Calculated properties

crystal & space group & method & remark & ΔH$_f$ [eV/atom] \\
\hline
HfAlNaO$_4$ & I$\bar{4}$ & r2SCAN+rVV10 & doubtful: it includes the strain energy of another functional's geometry & -3.14 \\
ordered Ga$_{0.75}$Al$_{0.25}$N & Pm & DFT (LDA) & doubtful: it includes the strain energy of another functional's geometry & -1.06 \\
SnCdCu$_2$S$_2$Te$_2$ & C2 & MACE-MPA-0 (machine-learned potential) & - & -0.31 \\
MgAgAuGeS4 & I-4 & DFT-PBEsol & - & -0.48 \\
MgSrBaP$_2$ & Cmc2$_1$ & DFT-PBEsol & - & -1.07 \\
Ru$_2$LiSi & Fm$\bar{3}$m & mBEEF & - & -0.38 \\
IrPtCuAl & Pmmm & DFT-r2SCAN & - & -0.56 \\
Al$_5$Ti$_3$ & Pmmm & DFT-HSE06 & - & -0.46 \\
SnAg$_2$BeTe$_4$ & I$\bar{4}$ & SOGGA & - & -0.11 \\
CuCdSr$_4$P$_2$As$_2$ & Pm & optB88-vdW & doubtful: it includes the strain energy of another functional's geometry & -0.88 \\
Sn$_4$Pt$_3$Pd & Pm & rMS-RPBEl & - & -0.57 \\
PtMgLiSb & F$\bar{4}$3m & rev-vdW-DF2 & - & -0.60 \\
La$_2$InGe$_3$Al$_4$ & Amm2 & MACE-MPA-0 (machine-learned potential) & - & -0.36 \\
TiMo2SnS8 & P2/m & DFT (LDA) & doubtful: it includes the strain energy of another functional's geometry & -0.76 \\
ordered Sr$_{0.75}$Ca$_{0.25}$Br$_2$ & I4/mmm & DFT-HSE06 & - & -2.32 \\
GeAs$_2$Te$_4$ & R$\bar{3}$m & r2SCAN+rVV10 & - & 0.00 \\
SnGaYAl & Pmmm & DFT-PBEsol & - & -0.51 \\
Ca4Au4Bi3As & Imm2 & optB88-vdW & - & -0.72 \\
SnZn$_4$GeO$_8$ & C2/m & r2SCAN+D3(BJ) & - & -1.67 \\
Sc$_4$In$_2$YLaTe$_4$ & I4mm & DFT (LDA) & - & -0.74 \\
Al$_2$GaSb$_3$ & P3m1 & DFT-PBEsol & - & -0.11 \\
Y$_6$SbAs$_3$Se$_2$ & C2 & DFT-HSE06 & - & -1.85 \\
CsPS$_3$ & Immm & DFT-HSE06 & - & -0.80 \\
Si$_3$O$_4$ & P2$_1$/c & rVV10 & - & -2.06 \\